First-principles data

an MFM capacitor at V = 0 (film: Pca21 Hf₀.₅Zr₀.₅O₂ (001), both electrodes: W (110)) (thickness 8 cation layers, ordered alloy, bcc-W strained to the film's in-plane lattice, single domain, abrupt interfaces, cubic fluorite as the polarization reference, top interface enriched by 1/2 F per outermost cation, polarization pointing up) was studied in PBEsol on r2SCAN+rVV10 geometries (remark: not checked against measurements), where its shift in the top-electrode electron injection barrier, referenced to the stoichiometric interface equals 0.13 eV.

Within RPBE on r2SCAN+rVV10 geometries, ferroelectric orthorhombic (Pca2_1) Hf₀.₅Zr₀.₅O₂(001) sandwiched between short-circuited Si-terminated CoSi₂(001) electrodes (8 cation planes thick, ordered alloy, fluorite-type CoSi2 strained to fit the film, abrupt single-domain model, polarization counted from cubic fluorite, with 1/2 O removed and 1/2 F added for each outermost cation at its top interface, polarized away from the top interface) (remark: not checked against measurements; the electrode is strained by up to 5.1%) is found to have a shift in the top-electrode electron injection barrier, referenced to the stoichiometric interface of -0.34 eV.

ferroelectric orthorhombic (Pca2_1) Hf₀.₅Zr₀.₅O₂(111) sandwiched between short-circuited Pt(111) electrodes (6 cation planes thick, ordered alloy, fcc Pt strained to fit the film, abrupt single-domain model, polarization counted from cubic fluorite, with 1/2 O removed and 1/2 N added for each outermost cation at its top interface, polarized toward the top interface) was studied in PBEsol on r2SCAN+rVV10 geometries (remark: not checked against measurements; an electrode reconstructed; an electrode reconstructed in the reference capacitor), where its shift in the top-electrode electron injection barrier, referenced to the stoichiometric interface equals -0.20 eV.

an MFM capacitor at V = 0 (film: Pca21 ZrO₂ (001), both electrodes: W (110)) (8 cation planes thick, bcc W strained to fit the film, abrupt single-domain model, polarization counted from cubic fluorite, with 1/2 O added and 1/2 H added for each outermost cation at its top interface, polarized away from the top interface) was studied in TASK on r2SCAN+rVV10 geometries (remark: not checked against measurements), where its shift in the top-electrode electron injection barrier, referenced to the stoichiometric interface equals -0.11 eV.

a shorted capacitor of polar (Pca21) Hf0.5Zr0.5O2 (001) between Ti-ended TiN(111) electrodes (8 cation planes thick, ordered alloy, rock-salt TiN strained to fit the film, abrupt single-domain model, polarization counted from cubic fluorite, with V in place of all the outermost cations and 1/2 O added for each outermost cation at its top interface, polarized away from the top interface) was studied in r2SCAN+rVV10 (remark: not checked against measurements; some inner layers became distorted; sensitive to spin; the reference film became distorted at an interface), where its shift in the top-electrode electron injection barrier, referenced to the stoichiometric interface equals 1.27 eV.

Within RPBE on r2SCAN+rVV10 geometries, a shorted metal-ferroelectric-metal structure of Pca2_1 ZrO₂(001) with Ti-terminated TiN(111) as top and bottom electrodes (8 cation planes thick, rock-salt TiN strained to fit the film, abrupt single-domain model, polarization counted from cubic fluorite, with 1/2 O removed and 1/2 F added for each outermost cation at its top interface, polarized away from the top interface) (remark: not checked against measurements; a band edge is near the Fermi level in r2SCAN+rVV10, so carriers may spill into the film; electrons in the film probably pin an interface's barrier; a band edge is near the Fermi level in r2SCAN+rVV10, so carriers may spill into the film in the reference capacitor; electrons in the film probably pin an interface's barrier in the reference capacitor) is found to have a shift in the top-electrode electron injection barrier, referenced to the stoichiometric interface of -0.06 eV.

Within r2SCAN+rVV10, a short-circuited Pt(111)/wurtzite AlN(0001)/Pt(111) capacitor (8 cation planes thick, fcc Pt strained to fit the film, abrupt single-domain model, with 1/3 N removed for each outermost cation at its top interface, polarized toward the top interface) (remark: not checked against measurements; an electrode reconstructed; an electrode reconstructed in the reference capacitor) is found to have a shift in the top-electrode electron injection barrier, referenced to the stoichiometric interface of -2.06 eV.